Calculated properties

Formula & Case & Method & Remark & Result \\
\hline
amorphous In-Ga oxide (In:Ga = 1:1) & O atom (bonded to 1 In and 2 Ga at 1.82 to 2.16 Å), defect-free, quenched sample 5 & r2SCAN with semicore states & such values missed their lab check; a learned potential made the glass & nuclear quadrupole coupling constant C_Q of ¹⁷O 3.55 MHz \\
a-In–Ga–Zn–O with cation ratio In:Ga:Zn = 1:1:4 & O atom (neighbours Ga at 1.89 Å (which has 4 O), Zn at 1.97 Å (4 O), Zn at 2.06 Å (4 O), Zn at 2.08 Å (3 O); 2.61 Å from the defect) at an O vacancy holding one H (charge -1; as H on metal; the missing O was bonded to 2 Ga and 2 Zn; nearest metals Zn at 1.3 Å, Ga at 1.9 Å, Ga at 2.4 Å, Zn at 2.5 Å and Zn at 2.9 Å) & HSE06 on r2SCAN geometries & such values missed their lab check; a learned potential made the glass; metals trap two of the electrons, and in HSE06 such forms are almost never as stable as charge +1 & nuclear quadrupole coupling constant C_Q of ¹⁷O 2.58 MHz; EFG tensor asymmetry 0.52 \\